Simulation summary

- mono-H-terminated Si(111), one H per top-layer Si, etch step (*Si)GeCl3 + Cl(g) → *Si• + GeCl4(g) (Cl• breaking the last Ge-Si back bond, from the Ge side), surface unit cell of 1.15 nm²: RPBE//r2SCAN+rVV10 (remark: not checked against measurements; its electronic state is in doubt) energy to desorb the gaseous product -0.24 eV
- pristine anatase TiO2(101), etch step *Ti + *OH + HF(g) → *Ti-F + H2O(g) (HF turning OH into H2O; once the site has reacted with 1 HF), surface unit cell of 1.16 nm²: HSE06-D3(BJ)//r2SCAN+rVV10 (remark: not checked against measurements; a better way to the gas may need less) energy to desorb the gaseous product 0.90 eV
- Mo(110) with 3.6 F per nm² on its terrace, etch step *MoF4 + *F → MoF5(g) (the Mo is an adatom, and takes F from the terrace), 1.12 nm² cell: rev-vdW-DF2//r2SCAN+rVV10 (remark: not checked against measurements; the open-shell product is less sure) energy to desorb the gaseous product 4.18 eV
- bare tetragonal SrTiO3(001), SrO-ended, etch step *OH + *OH → *O + H2O(g) (H2O forming from OH and a neighbouring OH; once the site has reacted with 2 HBr), 1.21 nm² cell: RPBE//r2SCAN+rVV10 (remark: not checked against measurements; the product is barely a minimum) energy to desorb the gaseous product 0.62 eV